DFT results

HSE06 on r2SCAN geometries gives a Zn atom (with a share of the trapped electrons; neighbours O at 1.98, 1.99 and 2.17 Å; nearest metal In at 2.57 Å; 1.68 Å from the defect) at an O vacancy (charge 0; the missing O was bonded to 3 In and 1 Zn; nearest metals In at 1.7 Å, Zn at 1.7 Å, In at 2.3 Å, In at 2.6 Å and Ga at 3.6 Å) in glassy InGaZnO₄ (remark: such values missed their lab check; a learned potential made the glass) a ⁶⁷Zn NQCC (C_Q) of 23.7 MHz and an asymmetry ηQ of the quadrupole coupling tensor of 0.18. r2SCAN gives an O atom (bonded to 1 In and 3 Zn at 1.95 to 2.17 Å) in amorphous In-Zn-O with In:Zn = 1:1 (sample 3, generated by quenching, no defect introduced) (remark: such values missed their lab check; a learned potential made the glass) a ¹⁷O quadrupole coupling constant (C_Q) of -3.04 MHz and an asymmetry ηQ of the quadrupole coupling tensor of 0.77. rev-vdW-DF2//r2SCAN+rVV10 gives the reaction SiPh(OMe)3 → C9H13O3Si* + H* (by C-H scission; SiPh(OMe)3 = trimethoxy(phenyl)silane) on clean (111) surface of copper (simulation cell cross-section 1.48 nm²) (remark: not checked against measurements) a reaction energy from the separated reactants to the adsorbed products of -0.14 eV. HSE06-D3(BJ)//r2SCAN+rVV10 gives tetrakis(dimethylamido)hafnium adsorbed on a full inhibitor layer of aniline (bound by aniline + OH* → C6H6N* + H2O; 3.6 per nm²), less one molecule per cell, on native oxide of Co metal (wurtzite CoO(0001) model, 5.7 bridging OH groups per nm²) (simulation cell cross-section 1.40 nm²) (remark: not checked against measurements; includes a rearrangement of the surface) an E_ads of the molecule (negative = bound) of -1.10 eV. HSE06 on r2SCAN geometries gives an In atom (bonded to 6 O; to 5 O without the defect; 2.76 Å from the defect) at interstitial H (charge -1; as a hydroxyl; nearest metals Zn at 2.3 Å, Zn at 2.5 Å, In at 2.8 Å, In at 2.8 Å and Zn at 2.9 Å) in amorphous oxide with a metal composition of In:Ga:Zn = 3:1:2 (remark: such values missed their lab check, which had only other elements; a learned potential made the glass; it may ionize in a larger cell; metals trap two of the electrons, and in HSE06 such forms are almost never as stable as charge +1) a nuclear quadrupole interaction constant C_Q(¹¹⁵In) of -363 MHz. HSE06 gives polar o-Hf₀.₅Zr₀.₅O₂ co-doped on the cation sublattice with Al (6.25%) and Ta (6.25%) (zero external stress, random alloy modelled by one Hf₁₄Zr₁₄Al₂Ta₂O₆₄ SQS) (remark: not checked against measurements) an ε∞ (mean) of 4.52. DD-PBE0 on r2SCAN geometries predicts that an extra Mg atom in amorphous GeO2 (mean over cells' lowest sites) (remark: not checked against measurements; a learned potential made the glass; a charge between them is left out, as it didn't stay on the guest) has a (+2/0) defect level above the top of the valence band of 4.70 eV. optB86b-vdW on r2SCAN geometries gives vacancy-assisted silver migration in TaC (space group Fm-3m) (C sublattice, paired with V_C, rich limits at the elemental references or the onset of spontaneous vacancy formation, other compounds not considered) (remark: the same calculation in r2SCAN missed its lab check; diffusion in real samples may be far faster) a diffusion activation energy at the equilibrium vacancy concentration under Ta-rich conditions of 3.17 eV and a diffusion activation energy at the equilibrium vacancy concentration under C-rich conditions of 3.77 eV.